formula & symmetry & theory & remark & net magnetic moment μ [μ_B/atom] \\
\hline
Mn2Pu & P6_3/mmc, No. 194 & PBEsol+SOC & doubtful: the run may have ended in a false, metastable or unconverged electronic or spin state & 0.19 \\